First-principles data

When Ba2SbS3 (space group Immm) is calculated with r2SCAN+rVV10, the N(EF) including spin-orbit coupling is 0.18 per eV per atom.
When SrAgAlSn2 (space group I-4m2) is calculated with r²SCAN, the N(EF) including spin-orbit coupling is 0.29 per eV per atom.